{"formula": "La2TiRh4As3", "sg": "P-4m2", "xc": "DFT (r2SCAN)", "average volume per atom [A^3/atom]": 18.5}
{"formula": "HfNbMnFe", "sg": "P4mm", "xc": "DFT (r2SCAN)", "Fe 3d orbital occupancy per atom": 6.9, "EF-referenced center of mass of the occupied Fe 3d partial DOS [eV]": -1.79}
{"formula": "OsC4O4Cl2", "sg": "P42/mnm", "xc": "r2SCAN+rVV10", "ab-plane effective electron mass [m0]": 3.9}
{"formula": "K2NaAsCl6", "sg": "R-3", "xc": "r2SCAN + SOC", "valence-band spin splitting Δv [meV]": 0.00, "k-linear spin-splitting coefficient of the valence band [eV Å]": 0.00, "spin-orbit-induced spin splitting in the conduction band [meV]": 0.00, "k-linear conduction-band spin-splitting coefficient [eV Å]": 0.00}
{"formula": "HfTiAs2", "sg": "P-3m1", "xc": "DFT (r2SCAN)", "EF-referenced center of mass of the occupied As 4p partial DOS [eV]": -3.97}
{"formula": "Ir2ZrAl", "sg": "P4/mmm", "xc": "DFT (r2SCAN)", "minimum Ir–Al interatomic distance [angstrom]": 2.61, "minimum Ir–Zr interatomic distance [angstrom]": 2.86}
{"formula": "Cs2YbFe(CN)6", "sg": "Fm-3m", "xc": "DFT (r2SCAN)", "shear modulus of elasticity [GPa]": 17.0, "modulus of elasticity in tension [GPa]": 45.7, "Poisson coefficient": 0.34, "crystal density [g/cc]": 3.41, "K [GPa]": 48.4, "AU": 16}
{"formula": "ScRhCuZn", "sg": "I-4m2", "xc": "DFT (r2SCAN)", "average Bader volume of Sc [Å3]": 9.9, "average Bader volume of Rh [Å3]": 20.2, "average Bader volume of Cu [Å3]": 14.7, "average Bader volume of Zn [Å3]": 13.8}
{"formula": "LiUI4Br2", "sg": "C2/m", "xc": "r2SCAN+rVV10", "E_hull [meV/atom]": 12, "cohesive energy [eV atom⁻¹]": 3.23, "crystal density [g/cc]": 5.04, "heat of formation with spin-orbit effects included [eV atom⁻¹]": -1.198}
{"formula": "B32 LiGa", "xc": "DFT (r2SCAN)", "real part of the dielectric function at 633 nm": 11, "imaginary permittivity ε″ at 633 nm": 27}
{"formula": "La8Sn3Bi3", "sg": "C2", "case": "Mössbauer signal from 119Sn nuclei", "xc": "r2SCAN+rVV10", "mean IS (vs. CaSnO3 or SnO2) [mm/s]": 1.90}
{"formula": "Ba2SrAg6", "sg": "P6/mmm", "xc": "DFT (r2SCAN)", "ΔEf [eV atom⁻¹]": -0.28}
{"formula": "Ca2YMgS4", "sg": "P2/m", "xc": "DFT (r2SCAN)", "width of the hyperbolic frequency range [eV]": 0.00, "interband ε2 averaged over 800–2500 nm": 0.54}
{"formula": "CuHTe", "sg": "P-1", "xc": "r2SCAN+rVV10", "CIELAB lightness": 66, "CIE a*": -3, "yellowness (b*)": 24, "CIE 1976 a,b chroma": 24}
{"formula": "LaCoSn5", "sg": "P4/mmm", "xc": "DFT (r2SCAN)", "remark": "metallic, and in good metals electrons carry most of the heat", "Pugh ratio (K/G)": 2.04, "longitudinal sound velocity vL [km s⁻¹]": 3.67, "speed of sound (transverse waves) [km s⁻¹]": 2.00, "average speed of sound [km s⁻¹]": 2.23, "Debye temperature (ΘD) [K]": 229, "lower limit of lattice thermal conductivity [W/m·K]": 0.51}
{"formula": "FrCl3", "sg": "Pnma", "xc": "r2SCAN+rVV10", "average Bader charge of Fr [e]": 0.89, "average Bader charge of Cl [e]": -0.30}